Computed values

r2SCAN+rVV10 gives Br2 adsorbed on Ir(111), with a quarter layer of O in fcc hollows (2×2) (coverage 0.98 per nm², intact) (remark: at best metastable, as a reacted form is lower in r2SCAN+rVV10) an energy cost of deforming the surface to its adsorbed geometry of 0.05 eV, an energy cost of distorting the adsorbate from its free geometry to its adsorbed geometry of 0.25 eV, a ΔE_int of the deformed adsorbate and slab of -1.61 eV, an E_ads,nl (nonlocal dispersion part of the adsorption energy) of -0.36 eV, a ΔZPE_ads of 0.01 eV and a largest harmonic wavenumber of the adsorbed species of 205 1/cm. r2SCAN gives Li migration by the interstitial mechanism in diamond cubic Si (Fd-3m) (path: the lowest for long-range travel, charge +1) a migration energy of 0.65 eV. r2SCAN gives an H atom (no metal; nearest O at 2.91 and 3.33 Å; H at 0.747 Å) at an O vacancy holding two H (charge +1; as H2; the missing O was bonded to 1 Ga and 2 Zn; nearest metals Ga at 1.8 Å, Zn at 2.6 Å, Zn at 2.8 Å, In at 3.1 Å and Ga at 3.7 Å) in amorphous InGaZnO4 of low density (4.75 g/cm³) (remark: a learned potential made the glass; the structure isn't a minimum in HSE06; this form is never the stable one in HSE06) a s-orbital spin population in the atom's PAW sphere of 0.001 electrons. a collision-limit estimate on PBE0-D3(BJ) gives the gas-phase reaction BCl2(OtBu) → BCl(OtBu) + Cl (remark: not checked against measurements) a log10 of the upper-bound first-order rate constant (s⁻¹) in the high-pressure limit at 200 °C of -36.0, a log10 of the upper-bound first-order rate constant (s⁻¹) in the high-pressure limit at 300 °C of -26.6 and a log10 of the upper-bound first-order rate constant (s⁻¹) in the high-pressure limit at 400 °C of -20.1. HISS predicts that Pd on Hf's site in monoclinic HfO2 (P21/c) (net spin 1 μB at charge -3 and 0 μB at charge -4) (remark: it has rearranged away from the named sites; a lower electronic state was found; such values missed their lab check) has a Franck–Condon shift dFC in charge state -3, from the geometry of charge state -4 of 2.12 eV and a Franck–Condon shift dFC in charge state -4, from the geometry of charge state -3 of 2.07 eV. r2SCAN predicts that Al at the Rh(111)/TiN(111) coincidence interface with N-terminated TiN (solute replacing the most open Rh atom, one per 1.00 nm², 16:13 surface-cell coincidence, 13.9° rotation, strain on TiN -0.4% and -0.4%) (remark: not checked against measurements; an idealized interface, with no sites tried inside the TiN) has a solute segregation energy, referenced to a substitutional site in bulk Rh (negative values favour segregation) of -0.11 eV. r2SCAN+rVV10 gives Mo adatom on freestanding pristine h-BN monolayer, biaxially stretched by 2% (adsorbed state, 72-atom supercell of the sheet) an energy of the highest occupied state referenced to the atom-side vacuum level of -4.33 eV and an E_LUMO vs. vacuum level on the side with the atom of -1.44 eV. optB88-vdW//rev-vdW-DF2 predicts that the reaction Ru(Me-amd)2* + O* → Ru(CH3NC(CH3)NCH2)(Me-amd)* + OH* on Ru(10-11) (Me-amd: N,N'-dimethylacetamidinate) (remark: this method puts whole depositions too far uphill) has a reaction energy with each species adsorbed separately of 0.31 eV.